DFT results

Compound	Symmetry	Theory	Remark	ΔH_f [eV per atom]
Ta5Mo3	C2/m	r2SCAN-L	doubtful: it includes the strain energy of another functional's geometry	-0.14
ZnGa₂Po₃Te	Cm	GGA-PBEsol	-	-0.18
intermetallic Ti₄TaAl₅	P2/m	PET-OMat-S (machine-learned potential)	-	-0.38
HfTaTeSSe2	C2/m	vdW-DF3-opt2	doubtful: it includes the strain energy of another functional's geometry	-1.00